formula; space group; functional; bulk elastic modulus [GPa]
Cd₆SeS₂Te₃; No. 157; SevenNet-0 (machine-learned potential); 38
Cr₂FeCoO₆; No. 146; SevenNet-0 (machine-learned potential); 139